* Zr2Ti2PbSb (I4mm, tetragonal): GGA-PBEsol ΔHf -0.5 eV per atom
* InGa2TeSSe (Cm): MACE-MPA-0+D3(BJ) (machine-learned potential) ΔHf -0.5 eV per atom
* barium trisulfide (Aea2, orthorhombic): SOGGA ΔHf -1.1 eV per atom
* GeSi9 (R3m, rhombohedral): rev-vdW-DF2 (remark: doubtful: it includes the strain energy of another functional's geometry) ΔHf 0.0 eV per atom